With B3LYP-D4/C-PCM with no outer waters, we obtain for [In(C₆H₆O₇)(H₂O)₄]⁺(aq) (pentagonal bipyramidal, singlet, ligand bound by 1 alcohol OH and 2 carboxyl O, protonated at carboxyl O and coordinated alcohol O; ligand, in any protonation state: citrate) a r(O–H) for the most positive H of 0.973 Å, an E_ZPE of 602.9 kJ mol⁻¹ and a number of atoms coordinated to In of 7.

Calculations on the oxo-transfer reaction MoOCl₃ + CO → MoCl₃ + CO₂ in the gas phase with ωB97M-V//ωB97X-D3(BJ) (remark: this method missed its lab check on activation energies) yield an enthalpy of activation at 298 K relative to the separated reactants on the quartet path of 246.8 kJ mol⁻¹.

With PBE0-D3(BJ)//ωB97X-D3(BJ), we obtain for the gas-phase dissociative electron attachment e⁻ + TaF5(OMe2) → TaF4(OMe2)⁻ (as loosely held pieces) + F (remark: not checked against measurements) a thermochemical threshold at 0 K of 4.93 eV.

Calculations on the reaction Si-O + HF → Si-F + H-O of one molecule with one Si-O bond in amorphous SiO₂ network averaging 1/6 OH group per Si atom (model stoichiometry Si₃₆O₇₅H₆) (at one 1.62 Å bond picked for a low product, with the attacked Si bonded to 4 O, and the leaving O to 2 Si at an angle of 138° to the bond) with r2SCAN+rVV10 (remark: this method missed its lab check on reaction energies; the glass is a bond-switching model) yield a reaction Gibbs energy at 25 °C and 1 bar partial pressure of each gas of -0.33 eV, a reaction Gibbs energy at 400 °C and 1 bar partial pressure of each gas of 0.21 eV and a reaction Gibbs energy at 900 °C and 1 bar partial pressure of each gas of 0.91 eV.

Calculations on the reaction SiCl3CH3* → SiCl2CH3* + Cl* on Si-terminated Mo3Si(110) with harmonic transition-state theory on optB88-vdW//rev-vdW-DF2 (remark: the same calculation in rev-vdW-DF2 missed its lab check on barriers) yield a log10 k_f(200 °C) in s⁻¹ of 7.6, a log10 k_f(300 °C) in s⁻¹ of 8.3, a log10 k_f(400 °C) in s⁻¹ of 8.8, a log10 of the reverse rate coefficient in s⁻¹ per surface site at 300 °C, for unit coverages of the reacting species of 1.4 and a log10 of the reaction probability per incident gas molecule at 300 °C of -3.1.

With rev-vdW-DF2, we obtain for the band of the O-H stretch of hydrogen-bonded OH bonded to Si (the lower in wavenumber of 2 such; one mode per cell) at the reacting site before the step O-H* + SiMe2(NMe2)2 → O-SiMe(NMe2)2* + CH4 on amorphous SiO2 with 4.1 OH per nm² (1.5 nm² cell) (remark: one small patch, and a learned potential made the glass) a bond length averaged over the stretching bonds of 0.992 Å.

With PBE0-D3(BJ)//ωB97X-D3(BJ), we obtain for the electron-attachment-induced fragmentation of an isolated W(CO)(PH₃) molecule into isomerized W(PH₃)⁻ and CO (remark: not checked against measurements) a thermochemical threshold at 0 K of -0.03 eV.

With DFT-PBEsol, we obtain for Sc-doped anatase TiO₂ (3 Sc substituting for Ti and 1 interstitial Sc per 12 formula units) (lowest arrangement found, stress-free, space group P1, the ideal anatase cell's axes a ≤ b) (remark: not checked against measurements) a length of lattice vector a of 3.853 Å, a b lattice parameter of 3.950 Å, a lattice parameter c of 9.581 Å, a cell volume divided by the number of formula units of 36.46 Å³ and a largest absolute difference between a cell angle and 90° of 0.3 deg.

Calculations on Al adlayer on the Ir(211) surface (1.09 nm² cell) with r2SCAN+rVV10//rev-vdW-DF2 (remark: not checked against measurements) yield an average formation energy per adsorbate at a coverage of 16.4 nm⁻², relative to bulk Al of -1.22 eV.

With DFT-PBEsol, we obtain for the perovskite modification of LaYbO₃ (stress-free, space group Pnma, pseudocubic axes a ≤ b ≤ c, single domain at 0 K and fixed strain) (remark: not checked against measurements) a c-axis relative permittivity between −1 and +1 MV/cm of 39.7, a polarization change ΔP along c under an applied field of 1 MV/cm of 3.43 μC/cm² and a charged energy density for a c-axis field of 1 MV/cm of 1.71 J/cm³.

Calculations on the band of the wag of OH2 bonded to Hf (mixed with the rock of OH2 bonded to Hf; bend of OH bonded to two Hf; the lower in wavenumber of 2 such; one mode per cell) on OH-covered monoclinic HfO₂(1̄11) (2.3 terminal OH nm⁻², 2.3 bridging OH nm⁻², 2.3 H₂O nm⁻²) (1.3 nm² cell) with DFT-PBEsol (remark: not checked against measurements) yield an out-of-plane IR intensity per cell of 89 km/mol.

With harmonic transition-state theory on optB88-vdW//rev-vdW-DF2, we obtain for the reaction Si2H6* + F* → SiH3SiH2* + HF* on Si-terminated NbSi2(10-12) (remark: the same calculation in rev-vdW-DF2 missed its lab check on barriers) a log10(k_f/s⁻¹) at 200 °C, per site at unit coverages of -2.6, a log10(k_f/s⁻¹) at 300 °C, per site at unit coverages of 0.3, a log10(k_f/s⁻¹) at 400 °C, per site at unit coverages of 2.3 and a log10 of the reverse rate coefficient in s⁻¹ per surface site at 300 °C, for unit coverages of the reacting species of 6.5.

With rev-vdW-DF2//PBE0-D3(BJ), we obtain for the gas-phase reaction CH2CCO → CH2C + CO (remark: not checked against measurements) a ΔH_298K of reaction of 232.4 kJ mol⁻¹.

Calculations on a Zn atom (neighbours O at 1.91, 1.92 and 2.01 Å; nearest metal Zn at 3.01 Å; 2.0 Å from the defect) at an O vacancy (charge +1; the missing O was bonded to 1 In and 3 Zn; nearest metals Zn at 1.8 Å, Zn at 2.0 Å, Zn at 2.4 Å, In at 2.6 Å and Zn at 3.1 Å) in amorphous ternary oxide containing indium and zinc in a mole ratio of 1 to 3 with LAK on r2SCAN geometries (remark: a learned potential made the glass; it may ionize in a larger cell; this form is never the stable one in HSE06) yield an integrated s spin density within the atom's PAW sphere of 0.030 electrons, a p-orbital spin population in the atom's PAW sphere of 0.037 electrons and a d spin density integrated over the atom's PAW sphere of 0.009 electrons.

With CCSD(T)//PBE0-D3(BJ), we obtain for the gas-phase reaction ZnMe(SiCl3) → ZnMe + SiCl3 a DH_298 (bond dissociation enthalpy) of 308.5 kJ mol⁻¹.

With DFT-PBEsol, we obtain for an adsorbed Ir monomer on fully Cl-capped Si(111) (one Cl per topmost Si) (remark: the same calculation in r2SCAN+rVV10 missed its lab check on barriers; it lies within the top layers, so is no ordinary adatom; the saddle lies beneath the surface) a ΔE_hop, easy direction of 0.230 eV.

Calculations on the reaction Hf-N + NH3 → Hf-NH2 + H-N of one molecule with one Hf-N bond in amorphous phase of Hf₂Si₂O₅N₂ (at one 2.33 Å bond picked as typical, with the attacked Hf bonded to 6 O and 1 N, and the leaving N to 1 Si and 3 Hf at angles of 90°, 101° and 114° to the bond, before the molecule comes) with r2SCAN+rVV10 (remark: a learned potential made the glass) yield a Bader effective charge of the Hf being attacked of 2.65 e and a Bader effective charge of the departing N atom of -1.97 e.

Calculations on antipolar orthorhombic (Pbca) ZrO2 with Y on 6.25% of the cation sites and compensating vacancies on 1.56% of the O sites (clamped to the polar phase's (111) plane at +1% biaxial strain, in its own lowest orientation, one quasi-random Zr30Y2O63 cell) with r2SCAN+rVV10 (remark: not checked against measurements) yield a calculated energy band gap (counting any defect levels) of 3.9 eV.

With HSE06 on r2SCAN+rVV10 geometries, we obtain for monoclinic ZrO₂ (P21/c) (clamped to the polar phase's (001) plane at -1% biaxial strain, in its own lowest orientation) (remark: not checked against measurements) a calculated energy band gap of 5.3 eV.

With r2SCAN+rVV10, we obtain for the reaction C6H6 → C6H5* + H* (by C-H scission) on clean (0001) surface of ruthenium (1.01 nm² cell) a C–H separation at the saddle point for the bond that breaks of 1.64 Å, a lower bound on the saddle-point imaginary frequency of 857 1/cm and a ΔZPE‡ relative to the separated reactants of -0.24 eV.

With rev-vdW-DF2, we obtain for adsorbed SiF on the (111) surface of molybdenum (1.2 nm² cell) (remark: lies above a mixture of thinner and denser layers in rev-vdW-DF2) an eΦ at an adsorbate coverage of 6.7 per nm² of 6.03 eV and an average Bader charge per adsorbate at a coverage of 6.7 nm⁻² of -0.39 e.

Calculations on one Mg atom on free-standing monolayer h-BN with a four-atom hole (one N and its three neighbours) whose 6 rim atoms are replaced by O (where it lands, in a periodic sheet of 68 atoms) with r2SCAN+rVV10 yield a top filled electronic level, measured from the vacuum level on the side where the atom sits of -4.16 eV and an absolute LUMO level on the vacuum scale, atom side of -1.11 eV.

Calculations on an interstitial O₂ molecule in a-InGaZnO of composition In:Ga:Zn = 5:1:6 (at a site beside a void where it rests at charge 0 as a triplet O2 molecule, with O bonded to no metal, and O bonded to no metal) with hybrid DFT (HSE06) (remark: a learned potential made the glass; not checked against measurements, and a related check on crystals missed; one site in one model) yield a correlation energy U of 0.97 eV.

Calculations on monoclinic (P21/c) ZrO2 with Ca on 3.12% of the cation sites and compensating vacancies on 1.56% of the O sites (clamped to the polar phase's (001) plane at +1% biaxial strain, in its own lowest orientation, one quasi-random Zr31CaO63 cell) with r2SCAN+rVV10 (remark: not checked against measurements) yield a smallest pseudocubic lattice constant of 5.115 Å, a second-longest pseudocubic lattice parameter of 5.253 Å and a pseudocubic long-axis length of 5.326 Å.